Simulation summary

harmonic transition-state theory on RPBE//rev-vdW-DF2 predicts that the reaction Ru(CH3)Cp(CO)2* → Ru(CH3)(CO)2* + (Cp)* on Ru(0001) (remark: a ligand is bound by another atom than usual; it probably has a faster way to split; DFT didn't follow the whole path) has a log10 kb (s⁻¹ per site, unit coverages) at 300 °C of -2.1.
harmonic transition-state theory on r2SCAN+rVV10//rev-vdW-DF2 predicts that the NiSi2(111) surface reaction NiCl2* → NiCl* + Cl* (Si-terminated slab, 15.6 at./nm² of preadsorbed Si) (1.15 nm² cell) (remark: the same calculation in rev-vdW-DF2 missed its lab check on clean surfaces' barriers; an adsorbed state may be short-lived) has a log10 kb (s⁻¹ per site, unit coverages) at 300 °C of 8.7.
harmonic transition-state theory on optB88-vdW//rev-vdW-DF2 predicts that hydrogen transfer from adsorbed SiH2Br2 to the Si-terminated (10-11) surface of hexagonal MoSi2 to form adsorbed SiHBr2 (remark: the same calculation in rev-vdW-DF2 missed its lab check on barriers; the surface itself rearranges; a bond is so stretched that an adsorbate may be little more than its pieces; the saddle is mainly another motion than the bond's breaking; further bonds break past the saddle) has a log10 kb (s⁻¹ per site, unit coverages) at 300 °C of 2.5.
harmonic transition-state theory on RPBE//rev-vdW-DF2 predicts that the Al(CH3)3* → Al(CH3)2* + CH3* step on a mixed Al/Ni-terminated NiAl(110) slab carrying 5.3 co-adsorbed CH3 per nm² beforehand (0.94 nm² cell) (remark: the saddle has no imaginary mode on a rigid slab) has a log10 kb (s⁻¹ per site, unit coverages) at 300 °C of 8.1.
harmonic transition-state theory on optB88-vdW//rev-vdW-DF2 gives the surface reaction N2O_ads → NO_ads + N_ads on Mo(110) with 8.9 × 10¹⁴ cm⁻² of preadsorbed Cl (1.12 nm² cell) (remark: the same calculation in rev-vdW-DF2 missed its lab check on clean surfaces' barriers; the layer rearranges into a higher form than its reference, and a lower one may exist) a log10 kb (s⁻¹ per site, unit coverages) at 300 °C of -4.0 and a log10(sr) at 300 °C, with sr the reactive sticking coefficient without blocking by the layer of 0.0.
harmonic transition-state theory on RPBE//rev-vdW-DF2 predicts that the elementary step SiI3N(CH3)2* → SiI2N(CH3)2* + I* on the Si-terminated (210) surface of HfSi (cell with b < c < a) (remark: it probably has a faster way to split; further bonds break past the saddle) has a log10 kb (s⁻¹ per site, unit coverages) at 300 °C of 0.8 and a log10 of the reactive sticking coefficient at 300 °C of -0.2.
harmonic transition-state theory on optB88-vdW//rev-vdW-DF2 predicts that CO2* → CO* + O* on Si/Ti-terminated Ti5Si3(0001) (remark: the same calculation in rev-vdW-DF2 missed its lab check on barriers; the program warned about an electronic state; an adsorbed atom has sunk below the surface; the saddle is mainly another motion than the bond's breaking) has a log10 kb (s⁻¹ per site, unit coverages) at 300 °C of -19.1.
harmonic transition-state theory on optB88-vdW//rev-vdW-DF2 gives the reaction H2* → 2 H* on Al-terminated RuAl(100) precovered with 3.7 N(CH3)2 per nm² (1.07 nm² cell) (remark: the same calculation in rev-vdW-DF2 missed its lab check on clean surfaces' barriers; the layer has a lower arrangement that the search missed; counts from the reactant's rearranged layer) a log10 kb (s⁻¹ per site, unit coverages) at 300 °C of 1.7 and a log10(sr) at 300 °C, with sr the reactive sticking coefficient without blocking by the layer of -9.7.
harmonic transition-state theory on optB88-vdW//rev-vdW-DF2 gives the reaction SiH2Cl2* → SiH2Cl* + Cl* on Co/Si-terminated CoSi(100) precovered with 3.4 CH2CHCH2 per nm² (1.17 nm² cell) (remark: the same calculation in rev-vdW-DF2 missed its lab check on clean surfaces' barriers; the layer rearranges into a higher form than its reference, and a lower one may exist; the saddle has no imaginary mode on a rigid slab) a log10 kb (s⁻¹ per site, unit coverages) at 300 °C of 4.9.
harmonic transition-state theory on r2SCAN+rVV10//rev-vdW-DF2 gives the reaction SiH2I2* → SiH2I* + I* on Ni-terminated δ-Ni2Si(100) (axes b < a < c) precovered with 2.9 PF3 per nm² (1.05 nm² cell) (remark: the same calculation in rev-vdW-DF2 missed its lab check on clean surfaces' barriers; the layer rearranges into a higher form than its reference, and a lower one may exist) a log10 kb (s⁻¹ per site, unit coverages) at 300 °C of 1.4 and a log10(sr) at 300 °C, with sr the reactive sticking coefficient without blocking by the layer of 0.0.
harmonic transition-state theory on optB88-vdW//rev-vdW-DF2 predicts that the reaction Si2H6* → SiH3SiH2* + H* on Ru/Si-terminated CsCl-type RuSi(110) with 6.2 CO per nm² preadsorbed (0.97 nm² cell) (remark: the same calculation in rev-vdW-DF2 missed its lab check on clean surfaces' barriers; the saddle has no imaginary mode on a rigid slab) has a log10 kb (s⁻¹ per site, unit coverages) at 300 °C of 3.8.
harmonic transition-state theory on optB88-vdW//rev-vdW-DF2 gives the reaction Ti(cyclo[CCHCHCHCH])* → Ti* + cyclo[CCHCHCHCH]* on Al-terminated γ-TiAl(110) precovered with 15.3 Al per nm² (1.37 nm² cell) (remark: the same calculation in rev-vdW-DF2 missed its lab check on clean surfaces' barriers; the barrier may be far too high, as the path may not begin at the reactant's lowest pose; only an estimate, as no saddle converged) a log10 kb (s⁻¹ per site, unit coverages) at 300 °C of 11.7.
harmonic transition-state theory on RPBE//rev-vdW-DF2 gives the reaction SiH2I2* → SiH2I* + I* on Si-terminated Mo3Si(110) precovered with 3.7 PF3 per nm² (1.35 nm² cell) (remark: the layer rearranges into a higher form than its reference, and a lower one may exist; only an estimate, as no saddle converged) a log10 kb (s⁻¹ per site, unit coverages) at 300 °C of 3.3 and a log10(sr) at 300 °C, with sr the reactive sticking coefficient without blocking by the layer of -15.1.
harmonic transition-state theory on rev-vdW-DF2 predicts that the reaction H2* → 2 H* on Al-terminated θ-CuAl2(001) precovered with 21.9 H per nm² (1.46 nm² cell) (remark: this method missed its lab check on clean surfaces' barriers; the surface itself rearranges; the layer rearranges into a higher form than its reference, and a lower one may exist) has a log10 kb (s⁻¹ per site, unit coverages) at 300 °C of 6.4 and a log10(sr) at 300 °C, with sr the reactive sticking coefficient without blocking by the layer of -13.7.
harmonic transition-state theory on optB88-vdW//rev-vdW-DF2 predicts that the reaction Si2H6* + Cl* → SiH3SiH2* + HCl* on Si-terminated NbSi2(10-12) precovered with 9.1 Cl per nm² (1.53 nm² cell) (remark: the same calculation in rev-vdW-DF2 missed its lab check on clean surfaces' barriers; the surface itself rearranges; the layer rearranges into a lower form than its reference; the layer rearranges into a higher form than its reference, and a lower one may exist; an adsorbed state may be short-lived; the layer has a lower arrangement that the search missed; the barrier may be too high, as the path starts above the reactants' lowest state; the search may have missed a lower arrangement of the layer; may include a further rebuilding of the surface) has a log10 kb (s⁻¹ per site, unit coverages) at 300 °C of 4.3.
harmonic transition-state theory on rev-vdW-DF2 gives Rh(cycloocta-1,5-diene)(C5H5)_ads + O_ads → Rh(cyclo[CCH2CH2CHCHCH2CH2CH])(C5H5)_ads + OH_ads on the (100) facet of rhodium (cod: 1,5-cyclooctadiene) (remark: this method missed its lab check on barriers; an adsorbate's ring lies on the surface, and has nearly left its metal) a log10 kb (s⁻¹ per site, unit coverages) at 300 °C of -17.3.